Formula & Case & Functional & Remark & Result \\
\hline
a-Al2O3 with a surface OH coverage of 7.2 per nm² & W(CO)6 adsorbed, 1.11 nm² surface unit cell & transition-state theory on HSE06-D3(BJ)//r2SCAN+rVV10 & not checked against measurements; includes a surface proton's move; one patch of a glass that a learned potential made; the slab has a lower form & Arrhenius activation energy of molecular desorption (250 °C) 0.79 eV; log10 of the rate constant of molecular desorption in s⁻¹ (150 °C) 7.8; log10 of the rate constant of molecular desorption in s⁻¹ (250 °C) 9.7; log10 of the rate constant of molecular desorption in s⁻¹ (350 °C) 10.9; log10 of the rate constant of molecular desorption in s⁻¹ (450 °C) 11.7 \\
clean Cu(111) & ordered monolayer of the phosphonic acid C6H6F9O3P (R-PO(OH)2 → RPO3H* + ½ H2, R = 1H,1H,2H,2H-perfluorohexyl) & optB88-vdW on rev-vdW-DF2 geometries & not checked against measurements; a small difference, which magnifies errors & reaction energy per added molecule (on going from 2.60 to 3.04 per nm², negative if favourable) -4.1 eV; reaction energy per added molecule (on going from 3.04 to 3.64 per nm², negative if favourable) -2.1 eV \\